Formula	Case	Theory	Remark	Initial-state ΔBE(O 1s) vs. the O mean in the defect-free film [eV]	Defect-induced initial-state shift in the O 1s binding energy of the same atom [eV]
amorphous In-Ga oxide (In:Ga = 1:5)	O atom (neighbours Ga at 1.87 Å (which has 4 O), Ga at 1.98 Å (4 O), Ga at 1.99 Å (4 O), In at 2.28 Å (6 O); H at 2.28 Å; 2.28 Å from the defect) at an O vacancy holding two H (charge 0; as two H on metals; the missing O was bonded to 3 Ga; nearest metals Ga at 2.0 Å, Ga at 2.1 Å, Ga at 2.5 Å, Ga at 3.4 Å and In at 3.5 Å)	DFT (r2SCAN)	not checked against measurements; a learned potential made the glass; with the core hole its sign may differ	0.45	-0.65